Calculated properties

At the r²SCAN+D3(BJ)-ATM level, C6F6 in P21/c shows a harmonic mean of the directional hole effective masses of 4.003 m0.
At the PBEsol level, Ag2UO4 in Cmmm (remark: doubtful) shows a harmonic mean of the directional hole effective masses of 1.335 m0.
At the optB88-vdW level, C30H36Br2N2O4 in P-1 (at 1.5 gigapascals) (remark: doubtful) shows a harmonic mean of the directional hole effective masses of 2.312 m0.
According to TASK, Ga3B3As4P2 in P3m1 has a harmonic mean of the directional hole effective masses of 0.246 m0.
According to r²SCAN+D4, C18H14O2Se2 in P-1 has a harmonic mean of the directional hole effective masses of 1.471 m0.
At the PBEsol level, GaAlBP3 in Cm shows a harmonic mean of the directional hole effective masses of 0.283 m0, an arithmetic mean of the Voigt and Reuss shear moduli of 66.23 GPa, a Young's modulus E in the Hill approximation of 163.9 GPa, a Poisson's ratio (Voigt–Reuss–Hill average) of 0.237 and an empirical Vickers hardness estimate of 10.00 GPa.
According to LDA, CAuClSe in Cmcm (ε_biax = -0.5% in the (010) plane) has a harmonic mean of the directional hole effective masses of 1.288 m0.
At the rVV10 level, C8H12S4 in P-1 (at 4.5 gigapascals) (remark: doubtful: the cell isn't fully relaxed) shows a harmonic mean of the directional hole effective masses of 1.876 m0.
According to EV93, Mg5S2SeTe2 in C2/m has a harmonic mean of the directional hole effective masses of 0.439 m0.
At the rSCAN level, Rb2SBr4 in I4/mmm (sheared by +3% between the [100] and [001] axes) (remark: doubtful) shows a harmonic mean of the directional hole effective masses of 7.394 m0.
At the HSE06+D3 level, C6H7NS3 in P21/m (remark: doubtful) shows a harmonic mean of the directional hole effective masses of 1.855 m0.
According to LDA, C27H20OSe2 in P-1 has a harmonic mean of the directional hole effective masses of 4.911 m0.
At the PBEsol level, MgSe2 in Pa-3 (same cell size and shape as MgTe2) (remark: doubtful) shows a harmonic mean of the directional hole effective masses of 0.892 m0.
According to r²SCAN+D3(BJ), ZrMo2S8 in P-3m1 has a harmonic mean of the directional hole effective masses of 0.711 m0.
According to PBEsol, In2AlP2As in P3m1 (ε_biax = +1.6% in the (0001) plane) has a harmonic mean of the directional hole effective masses of 0.135 m0, a strain-induced change in total energy of 5.361 meV per atom and a mean in-plane normal stress in the tension-positive convention of 2.162 GPa.
According to PBEsol, Pb4ZnS4Te in I4/m (remark: doubtful: the gap is so narrow that the bands may be inverted) has a harmonic mean of the directional hole effective masses of 0.369 m0.
At the PBEsol level, Mg2LaTaO6 in R3 shows a harmonic mean of the directional hole effective masses of 1.612 m0, an arithmetic mean of the Voigt and Reuss shear moduli of 63.57 GPa, a Young's modulus E in the Hill approximation of 163.3 GPa, a stiffness matrix element C11 of 244.0 GPa and a stiffness matrix element C12 of 104.6 GPa.
At the PBEsol level, SrCu2SiS4 in P-42c (at 3 gigapascals) shows a harmonic mean of the directional hole effective masses of 1.261 m0.
At the r2SCAN level, PbZn2O3 in Immm (remark: doubtful) shows a harmonic mean of the directional hole effective masses of 0.938 m0.
According to N12, BSiPN4 in R3 has a harmonic mean of the directional hole effective masses of 1.201 m0.
At the LDA level, YLiO2 in P63/mmc shows a harmonic mean of the directional hole effective masses of 1.298 m0.
At the r²SCAN+D3(BJ)-ATM level, C9H6FNO3S in P-1 (remark: doubtful) shows a harmonic mean of the directional hole effective masses of 3.983 m0.
According to LDA, C10H15N3O8 in P1 (remark: doubtful) has a harmonic mean of the directional hole effective masses of 3.172 m0.
According to LDA (VWN), davemaoite (CaSiO3) in Pm-3m (under uniaxial strain of -4.5% in the [001] direction) has a harmonic mean of the directional hole effective masses of 0.885 m0.